First-principles data

With HISS, we obtain for an O dangling bond (backed by two Hf) near the interface of amorphous HfO2 on monolayer MoS2 (1.2 Å into the amorphous HfO2 from interface 1, total charge 0, reaction: O-H → bare O + H on a nearby anion) (remark: one path at one site in one model; not checked against measurements) a forward barrier of 0.97 eV.
With HSE06, we obtain for Si dangling bond with two Si and one O back bonds near the Si(001)/HfO₂ interface (0.4 Å into the Si from interface 1, the upper (001) face of Si against HfO2, total charge 0, reaction: Si-F + H2O → Si-OH + HF) (remark: one path at one site in one model; an end point may not be fully relaxed; more than one step, with one saddle converged; not checked against measurements) a forward barrier of 0.74 eV.